{"compound": "CsCu₃O₂", "space_group": "P3̄m1, #164", "system": "temperature: 300, bands: hse06, carriers: holes, doping: 19", "method": "strained cells' levels (r²SCAN, without spin-orbit coupling)", "valence-band deformation potential [eV]": 1.3}
{"compound": "Ga₂Al₄O₉", "space_group": "C2/c, #15", "system": "temperature: 300, bands: hse06, carriers: holes, doping: 19", "method": "strained cells' levels (r²SCAN, without spin-orbit coupling)", "valence-band deformation potential [eV]": 1.8}
{"compound": "CsCl-type caesium hydride", "system": "temperature: 300, carriers: holes, doping: 19", "method": "r²SCAN", "valence-band deformation potential [eV]": 1.1, "high-frequency dielectric constant used as input to AMSET": 3.4, "ε_s (AMSET input)": 12.9, "ħω_po [meV]": 85, "P-wave modulus M as provided to AMSET [GPa]": 28}
{"compound": "LiRhS2", "space_group": "R-3m", "system": "temperature: 300, bands: hse06, carriers: holes, doping: 19", "method": "strained cells' levels (r²SCAN, without spin-orbit coupling)", "valence-band deformation potential [eV]": 0.6}